First-principles data

| Formula | Symmetry | Functional | Result |
|---|---|---|---|
| Ca2 Co1 Pt3 | C2/m | PET-OMat-S (machine-learned potential) | Voigt–Reuss–Hill shear modulus 55.35 GPa; modulus of elasticity (Hill average) 143.0 GPa; Hill-averaged Poisson ratio 0.292; longitudinal wave speed cL in a polycrystal 4.108 km s⁻¹; isotropic aggregate VS 2.228 km s⁻¹; Debye temperature (elastic) 282.5 K |
| Al1 Na1 S1 Se1 | C2 | PET-OMat-S (machine-learned potential) | Voigt–Reuss–Hill shear modulus 9.60 GPa; modulus of elasticity (Hill average) 24.12 GPa; max. Γ phonon freq. (computed cell) 474.5 cm⁻¹; energy of mixing ΔE_mix (reference states: NaAlSe₂ and NaAlS₂, both in space group C2/c) 5.328 meV/atom; Hill-averaged Poisson ratio 0.257; longitudinal wave speed cL in a polycrystal 3.301 km s⁻¹ |